First-principles data

When the Fe<sub>8</sub>Al(10-10) surface (No. 148) is calculated with DFT-r2SCAN, the work function φ is 4.8 eV.
When the ZrAsSe(001) surface (No. 71) is calculated with r²SCAN+D4, the work function φ is 5.0 eV.